With r2SCAN+rVV10, we obtain for Fe replacing Al (FeAl) in tetragonal ordered AlSb0.5As0.5 (space group #115) (ordered alloy) a Bader charge of the Fe atom in charge state 0 of 0.72 e and a Bader charge of the Fe atom in charge state -1 of 0.64 e.

With ωB97M-V/SMD//B3LYP-D4, we obtain for the wet-etch step in which the Ge-O bond of the SiGe oxide model Ge(OH)F2-OSiH3 is acid-hydrolyzed with aqueous H3O⁺ (3 additional explicit water molecules, 1 M etchant, associative mechanism) (remark: this method missed its lab check; probably too high, as the hydronium must stay beside the bond) a ΔG(separated reactants → reactant complex) at 25 °C of 34.1 kJ mol⁻¹, a relative Gibbs energy of TS1 (Ge-O formation, 25 °C, separated reactants taken as zero) of 49.6 kJ mol⁻¹, a relative free energy ΔG of the adduct IM1 at 25 °C (separated reactants taken as zero) of 18.3 kJ mol⁻¹, a Gibbs energy ΔG at 25 °C of transition state 2 (2 hydrogen transfers) referenced to infinitely separated reactants of 41.0 kJ mol⁻¹, a Gibbs free energy change from the separated reactants to the second intermediate, an adduct, at 25 °C of 30.6 kJ mol⁻¹ and a Gibbs free energy of TS3 (H transfer) relative to the separated reactants at 25 °C of 34.7 kJ mol⁻¹.

Calculations on Cl solute at the fcc Rh Σ3 (111)[1-10] STGB (coherent twin) (solute coverage 1.33 atoms/nm²) with DFT-r2SCAN (remark: this method missed its lab check) yield a segregation energy at the most stable site, relative to the most stable site in bulk Rh (negative = bound) of -0.12 eV.

Calculations on the recoil ejection of O from the surface of fluorinated anatase TiO2(101), with 5.2 terminal F and 5.2 bridging F per nm² (oxygen at a depth of 1.99 Å from the slab's highest atom, attached through 3 O–Ti bonds, recoiling perpendicularly outward, 0 K, 1.16 nm² cell) with PBEsol on r2SCAN geometries (remark: not checked against measurements) yield a neutral O removal energy at frozen geometry of 8.89 eV.

Calculations on the reaction CH* → C* + H* on Co/Si-terminated CoSi(100) precovered with 15.4 Si per nm² (slab cell with a surface area of 1.17 nm²) with r2SCAN+rVV10//rev-vdW-DF2 (remark: the same calculation in rev-vdW-DF2 missed its lab check on clean surfaces' barriers; the surface itself rearranges; the layer rearranges into a higher form than its reference, and a lower one may exist; the slab's lower magnetic state isn't used) yield an E_TS − E(separately adsorbed products) of 1.50 eV.

Calculations on As on Si's site next to Mg on Si's site in 4H-SiC (space group P63mc) (4H polytype, charge -1, C1 symmetry, local vibrational mode: the highest of 5, mostly of atoms other than the defect's Mg) with PBEsol at r2SCAN's lattice (remark: the structure may be metastable in r2SCAN; may lie within the host's longitudinal optical band) yield a wave number within the harmonic approximation of 954 cm⁻¹.

Calculations on an O atom (neighbours Zn at 1.85 Å (which has 3 O), Zn at 1.89 Å (4 O), Zn at 1.89 Å (4 O); 3.74 Å from the defect) at an O vacancy (charge 0; the missing O was bonded to 1 In and 3 Zn; nearest metals Zn at 1.8 Å, Zn at 1.9 Å, In at 2.2 Å, Zn at 2.8 Å and Zn at 3.4 Å) in amorphous In-Zn mixed oxide with a molar In-to-Zn ratio of 1:3 (broadened by 1 eV, energy scale aligned to the experimental peak of ZnO) with r2SCAN with a full core hole (remark: such values missed their lab check; a learned potential made the glass) yield an O K-edge absorption onset at a cross section of 0.25 Mb of 531.74 eV, a center of gravity of the O K-edge absorption from 528 to 548 eV of 538.72 eV, an O K-edge XAS peak position (1st of 4 peaks) of 534.7 eV, an energy of the 2nd of 4 maxima in the oxygen K-edge X-ray absorption spectrum of 536.9 eV, an oxygen K-edge NEXAFS peak position (3rd peak out of 4) of 539.9 eV and an O K-edge NEXAFS peak position (4th of 4) of 544.1 eV.

Calculations on the second transition state in the aqueous oxidation of the Si-H bond of SiF3-H by ClO⁻ (3 further explicit waters, etchant at 1 mol/L, multistep oxidation; at this point: Si-O forms) with ωB97M-V/SMD//B3LYP-D4 yield a WBI of the Si–H bond to the leaving group of 0.78, a central Si atomic charge (IAO) of 1.75 e, an IAO-derived partial atomic charge on the H being displaced of -0.25 e and a Wiberg index of the developing Si···O bond of 0.08.

With transition-state theory on r2SCAN+rVV10, we obtain for the reaction GaCl2* → GaCl* + Cl* (decomposition of an adsorbed fragment; the group's Cl moves to a surface N atom that is two bonds from its site, and its Ga atom bonds to a surface Ga atom that is three or more bonds from its site) at two bonded surface atoms (Ga-H and N-GaCl2) on otherwise clean GaN(10-10) (1.32 nm² cell) (remark: this method missed its lab check on barriers; a higher saddle may lie on the way; a spin crossing wasn't calculated; the surface rearranged as it relaxed) a base-10 logarithm of the barrier-crossing rate constant in s⁻¹ at 700 °C of -1.1, a base-10 logarithm of the barrier-crossing rate constant in s⁻¹ at 900 °C of 1.4 and a base-10 logarithm of the barrier-crossing rate constant in s⁻¹ at 1100 °C of 3.1.

With LAK on r2SCAN geometries, we obtain for a Ga atom (neighbours O at 1.85, 1.87 and 1.87 Å; H at 1.60 Å; nearest metal Ga at 3.08 Å; 1.6 Å from the defect) at an O vacancy holding two H (charge 0; as two H on metals; the missing O was bonded to 3 Ga; nearest metals Ga at 1.7 Å, Ga at 2.1 Å, Ga at 2.9 Å, Ga at 3.2 Å and Ga at 3.5 Å) in a-Ga2O3 (remark: such values missed their lab check; a learned potential made the glass; the sign means little, as η is near 1) a C_Q (e²qQ/h) of ⁷¹Ga of 12.3 MHz and a quadrupole asymmetry parameter η of 0.97.

With LC-ωPBE-D3(BJ)/SMD//B3LYP-D4, we obtain for aq. HO2⁻ oxidation of SiF3-Ge(GeH3)3 (Si-Ge bond, cluster model for SiGe) (3 additional explicit water molecules, 1 M etchant, stepwise oxidation, alternative to the lowest pathway found) (remark: this method missed its lab check; rough, as a constrained structure stands in for a saddle; ωB97M-V's barriers for Ge and SiGe are far above those from measured etch rates) a Δ‡G at 25 °C (greatest increase from the reactants or any preceding local minimum) of 71.0 kJ mol⁻¹.

Calculations on a Si dangling bond back-bonded to three Si atoms near the HfSiO4/Si(001) interface (0.6 Å into the Si from interface 1, the upper (001) face of Si against HfSiO4, total charge 0, reaction: Si• + H2S → Si-SH + H) with DFT-r2SCAN (remark: one path at one site in one model; the released atom ends up bonded, not free; an end point may not be fully relaxed; the path dips below its start; not checked against measurements) yield an initial-state energy relative to the isolated neutral dangling bond and gas-phase H2S of 0.39 eV.

With HSE06 on r2SCAN geometries, we obtain for an O atom (bonded to 2 In and 2 Zn; 2.53 Å from the defect) at an O vacancy with one H 2.4 Å away (charge -1; as H on metal; the missing O was bonded to 2 In and 2 Zn; the metals nearest to the vacant site are In at 1.8 Å, Zn at 2.2 Å, In at 2.4 Å, Zn at 2.4 Å and Zn at 3.5 Å) in amorphous In-Zn mixed oxide with a molar In-to-Zn ratio of 1:2 (remark: such values missed their lab check; a learned potential made the glass; it may ionize in a larger cell; metals trap two of the electrons, and in HSE06 such forms are almost never as stable as charge +1) a ¹⁷O quadrupole coupling C_Q (eQV_zz/h) of 2.71 MHz.

With DFT-PBEsol, we obtain for a 3-atom Sn cluster on Si(111), with one CH3 on each top Si atom (lowest form found, unreacted with the surface) (remark: the same calculation in r2SCAN+rVV10 missed its lab check) a cluster binding energy per atom vs. separated adatoms on the surface (positive = bound) of 1.73 eV and an energy required to detach a single atom from the cluster onto the bare surface as an isolated adatom of 2.93 eV.

With HSE06 at r2SCAN's lattice, we obtain for a defect pair of N replacing P and O replacing P (NP–OP) in gallium monophosphide (defect charge -1, C1 point symmetry) (remark: the cell may be too small) an O–Ga separation averaged over 2 neighbours of the defect's oxygen atom (64-site supercell, single-k-point sampling) of 1.931 Å and a N–Ga separation averaged over 4 neighbours of the defect's nitrogen atom (64-site supercell, single-k-point sampling) of 2.043 Å.

Calculations on an ordered monolayer of the amine C6H7N (R-NH2 → RNH2*, R = phenyl) on clean hexagonal La2O3(0001) (molecular coverage 2.99 nm⁻², 2 per periodic cell) with r2SCAN+rVV10 on rev-vdW-DF2 geometries (remark: this kind of calculation missed its lab check; such changes were mostly too negative) yield a coating-induced work function change Δφ from the vacuum level shift under flat-band conditions of -0.46 eV.

Calculations on AlCl3(ads) → AlCl2(ads) + Cl(ads) on Al3Ta(110) (Al termination, F precoverage 15.1 nm⁻²) (slab cell with a surface area of 1.4 nm²) with rev-vdW-DF2 (remark: this method missed its lab check on clean surfaces' barriers; the surface itself rearranges; counts from the reactant's rearranged layer; the search may have missed a lower arrangement of the layer; may include a further rebuilding of the surface; any barrier to entering the layer is left out) yield an E_TS − E(gas-phase reactant) of -1.25 eV.

Calculations on a wurtzite Al0.86Sc0.14N(0001) film sandwiched between N-terminated TaN(111) electrodes under short-circuit conditions (monodomain layer 8 cation planes thick, lower-fraction cation ordered into zigzag chains, abrupt junctions, B1-phase TaN strained to be commensurate with the layer, plane index rising toward the interface P points to) with r2SCAN+rVV10 (remark: not checked against measurements; an electrode reconstructed) yield a mean Bader charge per cation in cation plane 7 of 2.32 e and a mean Bader charge per cation in cation plane 8 of 2.32 e.

With RPBE//rev-vdW-DF2, we obtain for surface decomposition of MoCl4* to MoCl3* + Cl* on the Si termination of Mo5Si3(110) (remark: a bond is so stretched that an adsorbate may be little more than its pieces; the path may not begin at the reactant's pose; it probably has a faster way to split) an intrinsic activation energy of the surface step, from the adsorbed reactant of 0.01 eV.

With r2SCAN+rVV10, we obtain for the Ru(0001)/w-Al0.67Sc0.33N(0001)/Ru(0001) junction in short circuit (8 cation planes thick, ordered alloy with zigzag chains of the rarer cation, hcp Ru strained to fit the film, abrupt single-domain model, with 2/3 N added for each outermost cation at its top interface, polarized toward the top interface, at the interface that the polarization points away from) (remark: not checked against measurements) a density of atomic contacts across the interface between film-side N and electrode-side Ru of 16.9 per nm², a length of the shortest contact between nitrogen in the film and ruthenium in the electrode of 2.06 Å, a mean contact distance between the film's nitrogen and the electrode's ruthenium atoms of 2.29 Å, a density of atomic contacts across the interface between film-side Al and electrode-side Ru of 13.3 per nm², a length of the shortest contact between aluminum in the film and ruthenium in the electrode of 2.69 Å and a mean contact distance between the film's aluminum and the electrode's ruthenium atoms of 2.91 Å.

Calculations on the reaction Si2Cl6* → 2 SiCl3* on Si-terminated IrSi(011) (axes b < a < c) precovered with 7.6 Cl per nm² (slab cell with a surface area of 1.57 nm²) with RPBE//rev-vdW-DF2 (remark: the layer rearranges into a higher form than its reference, and a lower one may exist; only an estimate, as no saddle converged; the clean surface's value is doubtful; it binds differently on the clean surface) yield a ΔE_TS relative to the clean surface (gas-phase reference for both) of 4.55 eV.

With RPBE on rescaled r2SCAN geometries, we obtain for one carbon atom introduced into the amorphous Ti35Al15N50 structure (in one cell, at the most stable site, with nearby atoms Ti 1.95, Al 1.97, Ti 2.08, Ti 2.22, Ti 2.32, Ti 2.48 Å away, without zero-point energy) (remark: not checked against measurements; the glass itself settled at a site, which makes this unsure; a learned potential made the glass) a ΔE_sol per atom at the most stable site, referenced to diamond of -0.53 eV.

Calculations on an extra F atom in amorphous WN (mean over cells, without zero-point energy) with RPBE on rescaled r2SCAN geometries (remark: not checked against measurements; a cell of the glass isn't fully settled; the settled glass's own saddles weren't calculated, which makes the barrier unsure; for H in metallic glasses such barriers are mostly above the measured ones; a learned potential made the glass) yield a per-atom activation energy of the permeation coefficient with F2 gas as the reference state of 0.46 eV.

With r2SCAN with a full core hole, we obtain for an O atom (neighbours Ga at 1.92 Å (which has 4 O), In at 2.15 Å (5 O), Ga at 2.18 Å (5 O), In at 2.19 Å (5 O); 2.5 Å from the defect) at an O vacancy (charge +2; the missing O was bonded to 1 In and 2 Ga; nearest metals In at 2.2 Å, Ga at 2.7 Å, Ga at 2.8 Å, In at 3.3 Å and Ga at 3.5 Å) in amorphous In-Ga-Zn oxide (In:Ga:Zn = 1:4:1) (remark: such values missed their lab check; a learned potential made the glass) an O K-edge absorption onset shift relative to the same atom without the defect of -0.62 eV and an O K-edge XAS spectral centroid relative to that of the same atom in the absence of the defect of -0.07 eV.

Calculations on a single W adatom on S-covered Pt(111) (θ_S = 0.25 ML) with transition-state theory on r2SCAN+rVV10 (remark: not checked against measurements; it has partly or wholly broken a bond of the surface; the program warned about an electronic state; the added element's arrangement is assumed; the prefactor is assumed, and may be tenfold off) yield a single-path hopping rate in the most favourable direction at 25 °C of 0.0038 s⁻¹, a single-path hopping rate in the most favourable direction at 100 °C of 5.4 s⁻¹, a single-path hopping rate in the most favourable direction at 250 °C of 23000 s⁻¹ and a single-path hopping rate in the most favourable direction at 400 °C of 2.6e+06 s⁻¹.

With harmonic transition-state theory on rev-vdW-DF2, we obtain for the reaction NH3* + O* → NH2* + OH* on Ir(111) precovered with 6.8 CN per nm² (1.03 nm² cell) (remark: this method missed its lab check on clean surfaces' barriers; the layer rearranges into a higher form than its reference, and a lower one may exist; the search may have missed a lower arrangement of the layer) a log10 k_fwd (s⁻¹ per site, unit coverages) at 200 °C of -0.6, a log10 k_fwd (s⁻¹ per site, unit coverages) at 300 °C of 1.9, a log10 k_fwd (s⁻¹ per site, unit coverages) at 400 °C of 3.7 and a log₁₀(k_−1/s⁻¹), reverse step, per site with θ = 1 for each reacting adsorbate, T = 300 °C of 9.3.

With DFT-r2SCAN, we obtain for Os replacing C (OsC) in cubic hafnium(IV) carbide (space group #225) (remark: not checked against measurements) a dissolution energy of Os with bulk Os and diamond as reference states of 7.97 eV.

Calculations on a C atom (bonded to 2 H and 2 C; C-C 1.53 Å; one of 2 alike) of gaseous cyclohexene (isolated molecule) with all-electron r2SCAN ΔSCF on r2SCAN+rVV10 geometries yield a XPS chemical shift of C 1s vs. C bonded to 4 H in CH4(g) of -0.42 eV.

With HSE06-D3(BJ)//r2SCAN+rVV10, we obtain for the reaction Sc(CH3COO)3* → Sc vacancy + Sc(CH3COO)3(g) at a top Sc atom (originally bonded to 5 F) on ScF3(100) at its fivefold site (1.62 nm² cell) (remark: not checked against measurements; a state may be metastable; includes a rearrangement of the surface; the vacancy's form may be peculiar to r2SCAN+rVV10) a ΔE_des of the etch product of 5.90 eV.

Calculations on gaseous c-C5F10 (name: decafluorocyclopentane) with binary-encounter-Bethe (BEB) theory on G0W0 levels//ωB97X-D3(BJ) (remark: not checked against measurements) yield an electron-impact TICS at 15 eV of 0.135 Å², an electron-impact TICS at 20 eV of 1.70 Å², an electron-impact TICS at 30 eV of 7.00 Å², an electron-impact TICS at 50 eV of 13.6 Å², an electron-impact TICS at 70 eV of 16.5 Å² and an electron-impact TICS at 100 eV of 18.1 Å².

With DFT-r2SCAN, we obtain for P at the Σ9 (114)[1-10] symmetric tilt grain boundary in bcc W (interstitial, 4.69 solute atoms per nm²) (remark: the solute changed the boundary's structure) a minimum P-W distance of 2.35 Å, a net atomic charge of the P solute from Bader analysis of -1.17 e and a solute-induced expansion normal to the boundary (relative to the clean boundary) of 0.43 Å.

With LAK on r2SCAN geometries, we obtain for an In atom (neighbours O at 2.08, 2.10, 2.26, 2.30 and 2.61 Å; H at 1.83 Å; nearest metal In at 3.44 Å; 1.83 Å from the defect) at interstitial H (charge -1; as H on metal; nearest metals In at 1.8 Å, In at 1.9 Å, Zn at 3.0 Å, In at 3.2 Å and Ga at 3.2 Å) in amorphous mixed oxide of indium, gallium and zinc in the atomic proportions 3:2:1 (remark: such values missed their lab check, which had only other elements; a learned potential made the glass; usually not the lowest form at this charge; includes a lasting rearrangement of the glass) a C_Q (e²qQ/h) of ¹¹⁵In of 197 MHz and a quadrupole asymmetry parameter η of 0.45.